Calculated properties

* BiIn2Ca (P4/mmm): AM05 average DOS within approximately ±0.2 eV of the Fermi level 0.444 states/eV per atom
* Ag4InGa (Cmcm), -1.5% biaxial strain in the (100) plane: DFT (LDA) average DOS within approximately ±0.4 eV of the Fermi level 0.235 states/eV per atom
* Ni2AgCuSn4 (P-3m1): AM05 calculated electronic band gap 0.00 eV
* SnCsSb (P63mc): MACE-MPA-0 (machine-learned potential) E_f -0.35 eV per atom